Computed values

We ran r2SCAN+rVV10 on ordered Ta₀.₅Nb₀.₅S₂ (Pmma) and found that its largest atomic moment is 0.46 μB, its magnetisation is 0.00 T and its lead of parallel spins over the best other order is -26 meV per magnetic atom.
When Mo₉Ge (R3̄m) (spin polarization neglected) is calculated with r2SCAN meta-GGA, the calculated band gap is 0.00 eV.
When Hf2TaC (C2221) is calculated with r2SCAN meta-GGA, the net moment is 0.00 μB/atom.
We ran r2SCAN+rVV10 on ScSb3S6 (P21/m) and found that its volume is 25.0 Å³/atom.